{"compound": "Ag2BaGeSSe3", "space_group": "P1", "method": "r2SCAN+rVV10", "calculated largest energy gap near the Fermi level [eV]": 0.653, "calculated energy of the lowest unoccupied state relative to the highest occupied state [eV]": 0.653}
{"compound": "FeHf4", "space_group": "I4/m", "method": "DFT-PBEsol", "magnetization M [μ_B/atom]": 0.05}
{"compound": "NbTaTi2C4", "space_group": "P4mm", "system": "Hf atom occupying a Ti lattice site (site 1 of 2), sublattice concentration 1/8", "method": "DFT-HSE06", "N(E) within ~0.4 eV of E_F [states/eV per atom]": 0.216}
{"compound": "V2CSn MAX phase", "space_group": "P63/mmc", "system": "(11-20) surface, 6.2 Å film", "method": "DFT-r2SCAN", "mean nearest-neighbour distance [angstrom]": 2.177, "slab thickness between the outermost nuclei [angstrom]": 5.065, "shortest nearest-neighbor distance [angstrom]": 1.942}
{"compound": "Al6Au2Pd", "space_group": "Immm", "method": "DFT (LDA)", "remark": "doubtful: it includes the strain energy of another functional's geometry", "formation energy from the elements [eV atom⁻¹]": -0.55}
{"compound": "Ti3La4O12", "space_group": "R-3", "system": "Mo atom occupying a Ti lattice site (site 2 of 2), sublattice concentration 1/6", "method": "BLYP", "remark": "doubtful: differences from other cells or methods may come from unequal k-meshes, smearings or other settings", "largest single-site spin moment (m_max) [μ_B]": 1.239}
{"compound": "La2Zn2In", "space_group": "P4/mbm", "system": "(100) surface, 10.8 Å film", "method": "N12", "N(E) within ~0.2 eV of E_F [states/eV per atom]": 0.980}
{"compound": "CoPtNi2Al4", "space_group": "P4mm", "system": "(110) surface, 6.1 Å film", "method": "DFT-HSE06", "magnetization M [μ_B/atom]": 0.19}
{"compound": "TaSnTiS6", "space_group": "Cm", "system": "neutral interstitial Sn, 27 atoms per supercell", "method": "r2SCAN+D3(BJ)", "N(E) within ~0.4 eV of E_F [states/eV per atom]": 0.403}
{"compound": "(100) NbLi3O4 surface", "space_group": "I4/mmm", "system": "8.2 Å thick film", "method": "DFT-r2SCAN", "surface formation energy [J m⁻²]": 0.48}
{"compound": "SnGaBiTe", "space_group": "R3m", "system": "sheet, 2L", "method": "OFR2", "remark": "doubtful", "ionization potential [eV]": 3.90}
{"compound": "stannite-type CoCu2GeS4", "method": "DFT-PBEsol", "remark": "not the ground state; doubtful: the moment doesn't fit the electron count, so bands are partly filled on this k-mesh", "N(E) within ~0.4 eV of E_F [states/eV per atom]": 0.480, "spin polarization P close to the Fermi level [%]": -42.34, "largest single-site spin moment (m_max) [μ_B]": 1.826}